Simulation summary

r2SCAN+rVV10 predicts that Ba<sub>2</sub>SnCl<sub>6</sub> (space group P-62m, #189) has a net magnetization of 0.00 Bohr magnetons per atom.

optB86b-vdW predicts that NaSbTe<sub>2</sub> (space group R-3m, #166) has a net magnetization of 0.00 Bohr magnetons per atom.